First-principles data

intermetallic MnZn4Cd2 [I4/mmm] by HSE (remark: not the ground state) -> formation energy 0.11 eV/atom